formula  symmetry  functional  result
Cd5Cl12Pb  C2/m, No. 12  r2SCAN+rVV10  nearest neighbours (Cd–Cl) 2.64 Å; nearest neighbours (Pb–Cl) 2.87 Å
CeNdS3  Pnma, No. 62  r²SCAN  nearest neighbours (Ce–S) 2.83 Å; nearest neighbours (Nd–S) 2.84 Å
In3N3Ti4Zr2  C2/c, No. 15  r²SCAN  nearest neighbours (Ti–N) 2.10 Å; nearest neighbours (Zr–N) 2.25 Å; nearest neighbours (In–In) 3.00 Å
Ag2Cl2HgO  Cmc21, No. 36  r²SCAN  nearest neighbours (Hg–O) 2.02 Å; nearest neighbours (Ag–O) 2.35 Å; nearest neighbours (Ag–Cl) 2.47 Å
IrAg2Zn8  Immm  r²SCAN  nearest neighbours (Ir–Zn) 2.55 Å; nearest neighbours (Zn–Zn) 2.59 Å; nearest neighbours (Ag–Zn) 2.63 Å
ScPtCu  Cmcm  r²SCAN  nearest neighbours (Sc–Cu) 2.68 Å; nearest neighbours (Pt–Cu) 2.73 Å
fergusonite-type samarium tantalate  -  r²SCAN  nearest neighbours (Ta–O) 1.86 Å; nearest neighbours (Sm–O) 2.36 Å
Co3Ni4V  I4/mmm, No. 139  r²SCAN  nearest neighbours (Co–Co) 2.44 Å; nearest neighbours (Ni–Ni) 2.44 Å; nearest neighbours (V–Co) 2.44 Å
Tl2Cu2SnBr6  C2/m  r2SCAN+rVV10  nearest neighbours (Cu–Br) 2.34 Å; nearest neighbours (Sn–Br) 2.93 Å; nearest neighbours (Tl–Br) 3.30 Å
PaRb3Se8  I-42m, No. 121  r2SCAN+rVV10  nearest neighbours (Se–Se) 2.38 Å; nearest neighbours (Pa–Se) 2.82 Å; nearest neighbours (Rb–Se) 3.35 Å
FeO8P2Zn2  P-1, No. 2  r2SCAN+U  nearest neighbours (P–O) 1.50 Å; nearest neighbours (Zn–O) 1.88 Å; nearest neighbours (Fe–O) 2.15 Å
CrIrP  Pnma, No. 62  r²SCAN  nearest neighbours (Ir–P) 2.28 Å; nearest neighbours (Cr–P) 2.54 Å
BiTh  Pm-3m, No. 221  r2SCAN+rVV10  nearest neighbours (Th–Bi) 3.41 Å
GaSr2Zn3  Cm, No. 8  r²SCAN  nearest neighbours (Zn–Ga) 2.66 Å; nearest neighbours (Zn–Zn) 2.68 Å; nearest neighbours (Sr–Zn) 3.17 Å
Ba2NpO6Zn  Fm-3m, No. 225  r²SCAN  nearest neighbours (Np–O) 2.06 Å; nearest neighbours (Zn–O) 2.12 Å; nearest neighbours (Ba–O) 2.96 Å
CaCl6KTl  P-31c, No. 163  r2SCAN+rVV10  nearest neighbours (Tl–Cl) 2.61 Å; nearest neighbours (Ca–Cl) 2.73 Å; nearest neighbours (K–Cl) 3.09 Å
AuHf4Rh  P4/mmm, No. 123  r²SCAN  nearest neighbours (Hf–Rh) 2.82 Å; nearest neighbours (Hf–Au) 2.97 Å
C36H34N2NiO6  P-1  r2SCAN+rVV10  nearest neighbours (H–C) 1.08 Å; nearest neighbours (C–O) 1.25 Å; nearest neighbours (N–C) 1.33 Å; nearest neighbours (C–C) 1.36 Å; nearest neighbours (Ni–O) 2.03 Å
La2LiS6U  P21/c, No. 14  r²SCAN  nearest neighbours (Li–S) 2.57 Å; nearest neighbours (U–S) 2.59 Å; nearest neighbours (La–S) 2.89 Å
Au5SnSi  P4/mmm  r²SCAN  nearest neighbours (Au–Si) 2.58 Å; nearest neighbours (Au–Au) 2.85 Å; nearest neighbours (Au–Sn) 2.99 Å
Cl7RbSb2  P-1, No. 2  r2SCAN+rVV10  nearest neighbours (Sb–Cl) 2.42 Å; nearest neighbours (Rb–Cl) 3.32 Å
Ca3SiZn3  C2/m, No. 12  r²SCAN  nearest neighbours (Zn–Si) 2.52 Å; nearest neighbours (Zn–Zn) 2.57 Å; nearest neighbours (Ca–Zn) 3.00 Å
MoRuV4  P4/mmm, No. 123  r²SCAN  nearest neighbours (V–V) 2.59 Å; nearest neighbours (V–Ru) 2.60 Å; nearest neighbours (V–Mo) 2.62 Å
NbScSi2  P2/c, No. 13  r²SCAN  nearest neighbours (Si–Si) 2.38 Å; nearest neighbours (Nb–Si) 2.65 Å; nearest neighbours (Sc–Si) 2.67 Å
Rh12Si6Sr  R-3m, No. 166  r²SCAN  nearest neighbours (Rh–Si) 2.34 Å; nearest neighbours (Sr–Rh) 3.40 Å
Na3O6TiV2  C2/m, No. 12  r2SCAN+U  nearest neighbours (Ti–O) 1.98 Å; nearest neighbours (V–O) 2.06 Å; nearest neighbours (Na–O) 2.33 Å
BiMn2O8Os  Cmmm, No. 65  r2SCAN+U  nearest neighbours (Os–O) 1.86 Å; nearest neighbours (Mn–O) 1.94 Å; nearest neighbours (Bi–O) 2.09 Å
KCaLaH6  P-6  r²SCAN  nearest neighbours (Ca–H) 2.30 Å; nearest neighbours (La–H) 2.39 Å; nearest neighbours (K–H) 2.56 Å
La3Sn4Sr2  P21/c, No. 14  r²SCAN  nearest neighbours (Sn–Sn) 3.03 Å; nearest neighbours (La–Sn) 3.23 Å; nearest neighbours (Sr–Sn) 3.50 Å
CsF6Hg  C2/m, No. 12  r²SCAN  nearest neighbours (Hg–F) 1.91 Å; nearest neighbours (Cs–F) 3.08 Å
F5Rb2V  P4/mmm, No. 123  r2SCAN+U  nearest neighbours (V–F) 1.91 Å; nearest neighbours (Rb–F) 2.97 Å
Al2Sc3Zn3  Cmcm, No. 63  r²SCAN  nearest neighbours (Zn–Zn) 2.43 Å; nearest neighbours (Zn–Al) 2.48 Å; nearest neighbours (Sc–Zn) 2.86 Å